compound; symmetry; system; theory; work function [eV]; observed
NiCoO2; R-3m; (11-20) surface, 7.0 Å film; DFT (r2SCAN); 4.54; -
InBP2; P3m1; (11-20) surface, 5.4 Å film; DFT (PBEsol); 5.00; -
C54 titanium disilicide; Fddd; (010) facet, t_film = 10.2 Å; DFT (PBEsol); 4.65; TiSi2 (Fddd): work function = 3.95 eV
orthorhombic GeMoSi; Pmn21; (100) facet, t_film = 5.1 Å; DFT (LDA); 4.64; -